Calculated properties

* thermal ALD of Ir on Ir(100) using Ir(hfac)(CO)$_{2}$ followed by Si$_{2}$H$_{6}$, doses: 10 Pa for 2 s then 100 Pa for 10 s, with 5 s purges, hfac: hexafluoroacetylacetonate: a mean-field microkinetic model on rev-vdW-DF2 (worse than guessing on published processes) (remark: this model missed its lab check; the model has no sink for the precursor's carbon, so any that stays limits growth; no growth of Ir, with solid SiO2 favoured; that may be false, as this functional puts deposition too far uphill) net Ir growth per cycle (100 °C) 0.00 atoms/nm²